Computed values

diamond cubic Si (Fd-3m), Pt on Si's site next to interstitial F, charge 0, spin 1/2, about Cs symmetry, nucleus: Si with 1 F at 1.85 Å, 1 Pt at 2.25 Å and 2 Si at 2.34 Å, 2.25 Å from the atom with the most spin by r2SCAN on HSE06 geometries (remark: sensitive to the k-mesh; the isotropic part lacks core polarization) => isotropic ²⁹Si hyperfine coupling a 22.0 MHz, axial ²⁹Si hyperfine coupling b (A∥ = a + 2b) -1.40 MHz